Task: estimate the RPBE//rev-vdW-DF2 result for CH2C(OH)CHCO adsorbed on the Ru (0001) facet (remark: the same calculation in rev-vdW-DF2 missed its lab check).
Answer: surface binding energy of the adsorbate, E_b (negative if bound) -1.74 eV and energy of formation from CH4(g), H2O(g) and H2(g) 5.77 eV

Task: estimate the rev-vdW-DF2//r²SCAN+rVV10 result for MoCl5 adsorbed on amorphous SiO2 with 2.1 OSiMe3 and 2.1 OH per nm² (molecular adsorbate, areal density 0.69 nm⁻²) (remark: not checked against measurements; distant slab atoms move, so it may depend on the cell's size; one small patch, and a learned potential made the glass; the surface is metastable, as it has a lower form).
Answer: adsorption energy, negative when adsorption is favourable -0.63 eV

Task: estimate the rev-vdW-DF2//r²SCAN+rVV10 result for atomic S adsorbed on hydroxylated monoclinic HfO2(-111), with 2.3 terminal OH and 2.3 bridging OH per nm² (coverage 0.76 per nm²) (remark: not checked against measurements; a bond of the surface opens).
Answer: adsorption energy, negative when adsorption is favourable -2.26 eV

Task: estimate the RPBE//rev-vdW-DF2 result for BH2OH adsorbed on the Mo (110) facet (remark: the same calculation in rev-vdW-DF2 missed its lab check).
Answer: surface binding energy of the adsorbate, E_b (negative if bound) -1.47 eV and energy of formation from BH3(g), H2O(g) and H2(g) -2.78 eV

Task: estimate the ωB97M-V//r²SCAN+rVV10 result for atomic S adsorbed on Si(100)-(2×1), with one OH and one H on each dimer, and every OH on the same side of the row (coverage 0.85 per nm²) (remark: not checked against measurements; a bond of the surface opens).
Answer: adsorption energy, negative when adsorption is favourable -4.62 eV

Q: What does HSE06-D3//r²SCAN+rVV10 give for InCl3 on clean α-Al2O3(0001) (molecular adsorbate, areal density 0.73 nm⁻²) (remark: not checked against measurements; counts from the monomer, though the vapour can be largely dimers)?
A: The adsorption energy, negative when adsorption is favourable is -5.05 eV.

Task: estimate the HSE06-D3//r²SCAN+rVV10 result for SiMe3F adsorbed on hydroxylated anatase TiO2(001), with 4.7 terminal OH per nm² (molecular adsorbate, areal density 0.78 nm⁻²) (remark: not checked against measurements; the real surface's reconstruction is left out).
Answer: adsorption energy, negative when adsorption is favourable -0.72 eV

Q: What does HSE06-D3//r²SCAN+rVV10 give for tricarbonyl(1,3-cyclohexadiene)ruthenium adsorbed on hydroxylated monoclinic ZrO2(-111), with 4.5 bridging OH per nm² (molecular adsorbate, areal density 0.75 nm⁻²) (remark: not checked against measurements)?
A: The adsorption energy, negative when adsorption is favourable is -0.96 eV.